First-principles data

## BiSc₂O₂ (bismuth scandium oxide) (I4/mmm, no. 139), (1 0 2) facet
r2SCAN results
workfunction: 3.62 eV

## TiPd₂ intermetallic (I4/mmm, no. 139), V_Pd⁰
r²SCAN with the RPA's correction results
RPA-corrected palladium vacancy formation energy: 1.94 eV

## chalcopyrite BeSnAs2 (I-42d)
evGW0 results
computed bandgap: 1.56 eV

## β-trisilicon tetranitride, Se_Si
the study of a defect in HSE06 (with r²SCAN's lattice and size correction) results
HSE06 donor ionization energy: 4.28 eV
HSE06 defect acceptor level above the VBM: 3.10 eV
HSE06 energy separation between the deepest defect level and the nearest band edge: 2.67 eV

## BaZnAsF (P4/nmm, no. 129)
r2SCAN results
atomic volume: 21.4 A^3/atom

## Y₃TaN₄ (yttrium tantalum nitride) (Cmmm, no. 65)
PBEsol results
magnetic moment: 0.00 μB/atom

## Nd₆Ge₃S₁₄ (P3, no. 143), V_S⁰, S-rich
r²SCAN+rVV10 results
E_f: 1.99 eV

## Ba₃ZnO₄ (barium zinc oxide) (R3̄c, no. 167)
r²SCAN+rVV10 results
ΔH_f: -2.57 eV atom⁻¹

## La₄NiO₈ (lanthanum nickel oxide) (Cmmm, no. 65)
r²SCAN+U+rVV10 results
atomic volume: 13.6 A^3/atom

## Pt₆₄B (platinum boride) (Fm3̄m, no. 225), no spin
r2SCAN results
ΔH_f: 0.00 eV atom⁻¹

## Ca₂Ni₁₂P₇ (calcium nickel phosphide) (P6̄, no. 174), (101̄0) facet
r2SCAN results
F adsorption energy (r2SCAN): -2.203 eV

## tetragonal PbTiO3 (P4mm)
r²SCAN+rVV10 results
mass per unit volume: 7.96 g cm⁻³
formation energy ΔE_cp relative to the most competing phases: -40 meV atom⁻¹
E_coh: 5.91 eV atom⁻¹
measured: density 7.82 g/cm³ (macedonite, tetragonal, natural mineral)